Formula; Space group; System; Functional; Remark; Formation enthalpy [eV per atom]; experiment
NiTe2; P63/mmc; -; DFT-LDA; -; -0.02; NiTe2 (P-3m1): formation enthalpy -21 kcal/mol, or -0.304 eV/atom (298 K)
Pb3STe2; P-3m1; -; WC; -; -0.47; -
ordered Cd₀.₅Zn₀.₅S₀.₇₅Se₀.₂₅; P3m1; -; PET-OMAD-S (machine-learned potential); -; -0.66; -
ordered InP₀.₂₅As₀.₅Sb₀.₂₅; P3m1; P3m1-type order, 10% pairs of dissimilar atoms; GGA-PBEsol; -; -0.13; -
Fe3Cu; Cmmm; -; PET-OMat-S (machine-learned potential); -; 0.14; -
WNb₂TaC₄; R3m; -; PW91; doubtful: it includes the strain energy of another functional's geometry; -0.43; -
WLaAs₃; R3̄c; -; GGA-PBE; doubtful: it includes the strain energy of another functional's geometry; -0.34; -
ReWS₂Se₂; Pm; -; GGA-PBEsol; doubtful: it includes the strain energy of another functional's geometry; -0.52; -